Q: What does r2SCAN+rVV10 give for the band of the bend of OH bonded to Si (mixed with the Si-O stretch of OH bonded to Si; motion of the slab's own bonds; the higher in wavenumber of 2 such; one mode per cell) at the reacting site before the step Ga-O-H* + HfCl4 → Ga-O-HfCl3* + HCl (earlier: GaMe3 binds at O-H and loses Me as CH4, then H2O replaces the grafted group's Me with OH, releasing CH4 (twice)) on OH-terminated α-cristobalite SiO2(101) with 4.9 single Si-OH groups per nm² (slab model with a cell area of 1.6 nm²)?
A: The portion of the band attributable to the stated motion is 47 %.